Calculated properties

With LDA, we obtain for L21 TaCo2Ga ((001) in-plane biaxial strain of -1.2%) a DOS near EF (about ±0.2 eV) of 0.884 states/eV per atom, an avg. Fermi velocity vF of 2.175 10⁵ m/s, a spin polarization near the Fermi level of -8.28 % and a highest spin moment of any atom of 0.675 μB.
Calculations on Mo1 Pt1 W2 in P4/mmm, #123 with LDA yield a DOS near EF (about ±0.2 eV) of 0.751 states/eV per atom and an avg. Fermi velocity vF of 6.489 10⁵ m/s.
Calculations on HfAuZn2 in F-43m with LDA yield a DOS near EF (about ±0.2 eV) of 0.335 states/eV per atom and an avg. Fermi velocity vF of 6.853 10⁵ m/s.
With HSEsol+SOC, we obtain for Hf2ZrRh in P4/mmm a DOS near EF (about ±0.2 eV) of 0.676 states/eV per atom and an avg. Fermi velocity vF of 4.108 10⁵ m/s.
Calculations on Al1 Cu1 Ni1 in Cmcm, #63 with PBEsol yield a DOS near EF (about ±0.2 eV) of 0.289 states/eV per atom.
With rVV10, we obtain for Ga1 Te1 in R-3m, #166 (uniaxially strained by +0.75% along [11-20]) a DOS near EF (about ±0.2 eV) of 0.040 states/eV per atom, an E_strained − E_unstrained of 0.295 meV per atom and a σ (uniaxial, tension positive) of 0.395 GPa.
Calculations on Sc4SbTe4 in C2/m with N12 yield a DOS near EF (about ±0.2 eV) of 0.325 states/eV per atom.
Calculations on B2 Ir1 Mn2 in Cmmm, #65 with MGGAC yield a DOS near EF (about ±0.2 eV) of 0.355 states/eV per atom, a spin polarization near the Fermi level of 40.96 % and a highest spin moment of any atom of 3.296 μB.
With revTPSS, we obtain for Sn3Ge2C in I-4m2 (-1% uniaxial strain along [001]) a DOS near EF (about ±0.2 eV) of 0.148 states/eV per atom.
With PBEsol, we obtain for Cr1 Fe1 Ti2 in Fm-3m, #225 a DOS near EF (about ±0.2 eV) of 1.120 states/eV per atom, an avg. Fermi velocity vF of 3.186 10⁵ m/s, a spin polarization near the Fermi level of -54.07 %, a Voigt–Reuss–Hill shear modulus of 70.58 GPa, an E_VRH of 186.9 GPa and an elastic stiffness c11 of 309.8 GPa.
Calculations on Mo5 Sc1 in C2/m, #12 with HSE06 yield a DOS near EF (about ±0.2 eV) of 0.546 states/eV per atom.
Calculations on NiTe in R-3m with HSE06+D3(BJ) yield a DOS near EF (about ±0.2 eV) of 0.471 states/eV per atom and an avg. Fermi velocity vF of 7.237 10⁵ m/s.
With r2SCAN, we obtain for Ga1 La2 Y1 in P4/mmm, #123 (remark: doubtful) a DOS near EF (about ±0.2 eV) of 0.934 states/eV per atom.
With HSE06, we obtain for TaNbW6 in Cmmm a DOS near EF (about ±0.2 eV) of 0.263 states/eV per atom.
With r²SCAN+SOC, we obtain for Au1 Cu1 Dy2 in Fm-3m, #225 a DOS near EF (about ±0.2 eV) of 1.665 states/eV per atom, a highest spin moment of any atom of 4.545 μB and a largest orbital moment magnitude on any atom of 0.836 μB.
With r2SCAN, we obtain for As2 W1 in C2/m, #12 ((001) in-plane biaxial strain of +1%) a DOS near EF (about ±0.2 eV) of 0.392 states/eV per atom, an E_strained − E_unstrained of 3.126 meV per atom and a mean in-plane normal stress in the tension-positive convention of 2.722 GPa.
Calculations on As2 Bi1 Y3 in P-3m1, #164 (+1.6% biaxial strain parallel to (0001), zero out-of-plane strain) with r2SCAN yield a DOS near EF (about ±0.2 eV) of 0.144 states/eV per atom, an E_strained − E_unstrained of 6.980 meV per atom and a mean in-plane normal stress in the tension-positive convention of 2.515 GPa.
With WC, we obtain for Ga1 Hf1 Pd1 in P-6m2, #187 a DOS near EF (about ±0.2 eV) of 0.636 states/eV per atom.
Calculations on Co1 Cu5 in P4/mmm, #123 (uniaxially strained by +1.5% along [001]) with TASK yield a DOS near EF (about ±0.2 eV) of 0.401 states/eV per atom and a spin polarization near the Fermi level of -40.34 %.
Calculations on Ir2 Zn1 Zr1 in Fm-3m, #225 (with the lattice vectors of ZrCu2Zn) with PBEsol yield a DOS near EF (about ±0.2 eV) of 0.103 states/eV per atom and a ρ0λ averaged over transport directions of 62.90 10⁻¹⁶ Ω m².
Calculations on Hf1 Lu1 N1 in P-6m2, #187 with HSE06 yield a DOS near EF (about ±0.2 eV) of 0.261 states/eV per atom, a Voigt–Reuss–Hill shear modulus of 89.03 GPa, an E_VRH of 217.3 GPa, an elastic stiffness c11 of 297.7 GPa, an elastic stiffness c12 of 79.60 GPa and an elastic stiffness c13 of 42.75 GPa.
With HSE12s, we obtain for Al1 Au2 Ba1 Ca1 in I-4m2, #119 a DOS near EF (about ±0.2 eV) of 0.517 states/eV per atom.
Calculations on C1 Ge2 Sn5 in Pmm2, #25 with PBEsol yield a DOS near EF (about ±0.2 eV) of 0.235 states/eV per atom.
With r²SCAN+D3(BJ), we obtain for Al1 C1 W2 in P63/mmc, #194 ((10-10) in-plane biaxial strain of -0.75%) a DOS near EF (about ±0.2 eV) of 0.639 states/eV per atom, an E_strained − E_unstrained of 1.850 meV per atom and a mean in-plane normal stress in the tension-positive convention of -2.915 GPa.